ordered Ga0.5Al0.5As0.5P0.5 (No. 160), silver atom occupying an aluminum lattice site | the study of a defect (r²SCAN, against HSE06's band edges, with one trapped carrier's self-interaction removed) | defect formation energy at mid-gap under the most favorable growth conditions: 1.56 eV
Ag8In8AsTe7Se8 (No. 5) | HSEsol | volumetric mass density: 5.97 g/cc | decomposition energy (negative if stable): 46 meV/atom